formula, symmetry, method, net μ_spin (SOC) [μB per formula unit]
Li4Fe5Sb3O16, Cm, r2SCAN+U, 5.00
Y7Ir2Bi2, Imm2, r2SCAN, 1.80
La6AuTe2, P-62m, r2SCAN+rVV10, 1.49
Ce12Re5C15, P-62m, r2SCAN, 10.18
Sn2LaSr, Pmc21, r2SCAN, 0.40
PtNi8La2Ca, R-3m, r2SCAN, 2.11
Bi2In2Sc5, Cmce, r2SCAN+rVV10, 0.80
Hf4Cu2In5, P2/m, r2SCAN, 0.72
Sc9Sn3N2, P-3m1, r2SCAN, 4.01
Co8NbHf3, R3m, r2SCAN, 9.05
Ca8IrBi2, C2/m, r2SCAN, 1.39
Sn2Pd4Ti3, P-3m1, r2SCAN, 2.19